Calculations on H4NF (space group P63mc) with HSE yield a calculated E_gap of 7.77 eV. With GGA-PBEsol, we obtain for delafossite copper(I) aluminate (space group R-3m, rhombohedral) (+2.4% biaxial strain in the (0001) plane, other dimensions held) a calculated E_gap of 1.67 eV. With HSE, we obtain for cubic SrZrO3 (space group Pm-3m) a calculated E_gap of 4.75 eV. With GGA-PBEsol, we obtain for Co3NiCu (space group R3m, rhombohedral) (+1.6% uniaxial strain along [0001]) a calculated E_gap of 0.00 eV. With revPBE+D3(BJ), we obtain for Cu4AlGa3O8 (space group P-3m1, trigonal) a calculated E_gap of 0.97 eV. With PBE0@PBE, we obtain for WMo2S6 (space group P3m1, trigonal) a calculated E_gap of 1.97 eV. With PBE+D3(BJ), we obtain for AlGaPAs (space group Pmc21, orthorhombic) (at 1.5 GPa) a calculated E_gap of 1.16 eV. With r²SCAN, we obtain for TiPtSi (space group F-43m, cubic) (at 16 GPa) a calculated E_gap of 1.13 eV.